Simulation summary

## reaction Ru(cyclo[C(C(CH3)2)CHCHC(CH3)CHCH])(chd)* → Ru(chd)* + cyclo[C(C(CH3)2)CHCHC(CH3)CHCH]* on Ru(10-11), chd: 1,3-cyclohexadiene
optB88-vdW//rev-vdW-DF2 results
remark: this method puts whole depositions too far uphill; an adsorbate's ring lies on the surface, and has nearly left its metal
reaction energy (each species adsorbed separately): -0.47 eV

## reaction AlH(N(CH3)3)* → AlH* + N(CH3)3* on Al-terminated D023-ZrAl3(110)
RPBE//rev-vdW-DF2 results
remark: this method puts whole depositions too far uphill
reaction energy (each species adsorbed separately): -0.06 eV